Computed values

Formula & Space group & Case & Theory & Magnetic moment per atom [μ_B/atom] \\
\hline
W$_3$VS$_5$Se$_3$ & P3m1, no. 156 & under biaxial strain of +1% in the (0001) plane & DFT-PBEsol & 0.06 \\
CsFeW2O8 & P-3c1 & - & PBE+U & 0.42 \\